DFT results

With CHGNet 0.3.0+D3(BJ) (machine-learned potential), we obtain for C<sub>2</sub>H<sub>4</sub>N<sub>4</sub> (P2<sub>1</sub>/c, no. 14) (under 0.5 GPa pressure) a lowest optical phonon frequency at Γ (imaginary shown as negative) of 38.45 cm⁻¹.
With AM05, we obtain for La<sub>5</sub>SeP<sub>4</sub> (R-3m, no. 166) a calculated band gap E<sub>g</sub> of 0.0 eV.
Calculations on orthorhombic SnTi<sub>3</sub> ([100], [010] shear strain component = +1.12%) with PET-MAD-S 1.6 (machine-learned potential) (remark: doubtful: this method may have relaxed the cell to another structure than the given one) yield a ΔE vs. the undeformed cell of 0.079 meV atom⁻¹ and a shear component of the stress tensor of 0.096 GPa.
Calculations on AsOF (Cc, no. 9) (biaxially strained by +1% in the (100) plane) with PBEsol+D3 yield a m<sub>h</sub>* (harmonic average over directions) of 1.649 m_e.
Calculations on Cd<sub>3</sub>Mg<sub>2</sub>S<sub>2</sub>Te<sub>3</sub> (R3m, no. 160) with PBEsol yield an average electron effective mass of 0.13 m_e.
With HSE06, we obtain for Zn<sub>5</sub>Cd<sub>2</sub>S<sub>5</sub>Se<sub>2</sub> (R3m, no. 160) a calculated band gap E<sub>g</sub> of 2.4 eV.
With r²SCAN, we obtain for RhNi2Pt2 (C2/m) a DOS near E<sub>F</sub> (about ±0.2 eV) of 1.014 states/eV per atom, a near-E<sub>F</sub> spin polarization of -41.64 % and a largest on-site spin moment of 0.925 μ_B.
Calculations on IrLaMgGe<sub>2</sub> (I-4m2, no. 119) with WC yield a DOS near E<sub>F</sub> (about ±0.2 eV) of 0.492 states/eV per atom.
With PBEsol, we obtain for Cd<sub>4</sub>Pd<sub>2</sub>Y<sub>3</sub> (C2/m, no. 12) a DOS near E<sub>F</sub> (about ±0.2 eV) of 0.475 states/eV per atom.
With r²SCAN, we obtain for Fe<sub>3</sub>Cr (R-3m, no. 166) (remark: doubtful: it includes the strain energy of another functional's geometry) a ΔH<sub>f</sub> of 0.2 eV/atom.
Calculations on SnCr<sub>4</sub>S<sub>8</sub> (F-43m, no. 216) (parallel spins) with WC yield a net magnetic moment μ of 0.9 μB per atom.
Calculations on PtTa<sub>2</sub> (I4/mcm, no. 140) with HSE06 yield a calculated band gap E<sub>g</sub> of 0.0 eV.
With HSE06, we obtain for CaIn2Pb (P4/mmm) an elastic Debye temperature θ<sub>D</sub> of 177.3 K.
Calculations on C<sub>8</sub>H<sub>10</sub>P<sub>2</sub> (P2<sub>1</sub>/c, no. 14) (under 4 GPa pressure) with M06-SX yield a calculated band gap E<sub>g</sub> of 4.3 eV.
Calculations on Ni<sub>3</sub>Nb (P6<sub>3</sub>/mmc, no. 194) with SOGGA11 yield a DOS near E<sub>F</sub> (about ±0.2 eV) of 0.624 states/eV per atom and an energy difference ΔE with respect to the I4/mmm phase of 10.55 meV atom⁻¹.
With optB88-vdW, we obtain for GePb<sub>6</sub>C<sub>6</sub>Sn (R3m, no. 160) a DOS near E<sub>F</sub> (about ±0.4 eV) of 0.281 states/eV per atom.
With r²SCAN, we obtain for CdLi<sub>2</sub>SiSe<sub>4</sub> (Pmn2<sub>1</sub>, no. 31) an optical absorption threshold at 10 per micron of 3.466 eV, a spectral reflectance at 589 nm of 18.19 %, an index of refraction at 589 nm of 2.487, an Im(ñ) at 589 nm of 0.000, an index of refraction at 193 nm of 2.502 and an Im(ñ) at 193 nm of 1.439.
Calculations on Co<sub>7</sub>Al<sub>2</sub>Ru<sub>3</sub> (P3m1, no. 156) with PET-OMat-S (machine-learned potential) yield a bulk modulus K of 186 GPa.
Calculations on IrSn2 (C2/m) with MACE-MPA-0 (machine-learned potential) yield a ΔH<sub>f</sub> of -0.2 eV/atom.
With PET-OMat-S (machine-learned potential), we obtain for MgCoV<sub>2</sub> (F-43m, no. 216) a ΔH<sub>f</sub> of 0.3 eV/atom.
Calculations on GaAlCuY (Cmc2<sub>1</sub>, no. 36) with HSE06 yield an atomic volume of 18 A^3/atom.
With mBEEF, we obtain for PtYPO (P4/nmm, no. 129) (lattice fixed to that of LaPtPO) a spectral reflectance at 589 nm of 16.66 %, an index of refraction at 589 nm of 2.362, an Im(ñ) at 589 nm of 0.181, an index of refraction at 193 nm of 2.282 and an Im(ñ) at 193 nm of 1.223.
Calculations on AlCoRu<sub>6</sub> (Pm-3, no. 200) with MACE-MPA-0 (machine-learned potential) (remark: without LO-TO splitting) yield a highest Γ-point phonon frequency of 312 cm⁻¹.
With PBEsol, we obtain for NaSmO<sub>2</sub> (R-3m, no. 166) (lattice fixed to that of SmCuO<sub>2</sub>) a ⟨d<sub>NN</sub>⟩ of 2.027 Å and an average distance from the Na site to its 2 nearest neighbors of 1.947 Å.